Simulation summary

- NaLiCu2S2 (Imm2): DFT (PBEsol) electron band mass 0.14 m_0
- Sc3InGaN5 (R3m): DFT (PBEsol) electron band mass 0.52 m_0
- CdSbO2F (P21/m): r²SCAN+D3(BJ) electron band mass 1.18 m_0
- CsAlTe2 (C2/c): DFT (PBEsol) electron band mass 0.76 m_0
- AgAuAlAsS4 (P1): hybrid DFT (HSE06) (remark: doubtful: it relaxed to a cell whose proportions differ from the given one's by over 8%) electron band mass 0.72 m_0
- NaBaP (P-62m): DFT (PBEsol) electron band mass 0.31 m_0
- Ag2ZrTeO6 (R3): r²SCAN+D3(BJ)-ATM electron band mass 0.40 m_0
- SrGeS2 (R-3m): DFT (r2SCAN) electron band mass 0.30 m_0